HSE06@PBE predicts that monoclinic Ga1 H4 Li1 O4 in P2/m, no. 10 has a calculated band gap of 5.09 eV. HSE06 gives trigonal Bi1 In1 S2 in P3m1, no. 156 a calculated band gap of 1.51 eV. HSE06@PBE predicts that trigonal Al1 In2 P3 in P3m1, no. 156 has a calculated band gap of 1.95 eV. LAK gives rhombohedral Cl2 K1 Na1 in R-3m, no. 166 (at the lattice parameters of NaAgCl2) a calculated band gap of 6.50 eV. rVV10 gives tetragonal O2 Pb1 Sn1 in P4mm, no. 99 a calculated band gap of 0.76 eV. PBE predicts that Pt3Zn3SnSb in Pmm2 (+1.5% biaxial strain in the (100) plane, other dimensions held) has a calculated band gap of 0.00 eV. r2SCAN predicts that cubic titanium carbide (at 2 GPa) has a calculated band gap of 0.00 eV. Experiment gives LiCl (Fm-3m) a band gap of 9.4 eV (NaCl structure). HSE06@PBE gives rocksalt lithium chloride a calculated band gap of 7.76 eV. vdW-DF-cx gives a nanosheet of GeS2 (germanium disulfide) a calculated band gap of 1.39 eV. LAK gives orthorhombic Li1 Na1 O6 Ta2 in Pmm2, no. 25 a calculated band gap of 2.94 eV. HSE06 predicts that trigonal Hf1 S3 Se1 Sn1 in P3m1, no. 156 has a calculated band gap of 1.23 eV. HSE06@PBE gives rhombohedral Bi1 Li2 Nb1 O6 in R-3, no. 148 a calculated band gap of 2.50 eV. When Al1 Ta1 (phase not stated) is measured, the band gap is 0 eV (metallic, no gap). PBEsol predicts that hexagonal Al1 Ta1 in P-6m2, no. 187 has a calculated band gap of 0.00 eV. HSE06@PBE predicts that rhombohedral Li2 Nb1 O6 Ta1 in R3, no. 146 (under biaxial strain of +3% in the (0001) plane, other dimensions fixed) has a calculated band gap of 5.94 eV. HSEsol predicts that monoclinic C2 Hf1 Si1 in Pm, no. 6 has a calculated band gap of 1.00 eV. PBE predicts that a nanosheet of C2 Co1 N2 S2 (+3% in-plane biaxial strain) has a calculated band gap of 0.00 eV.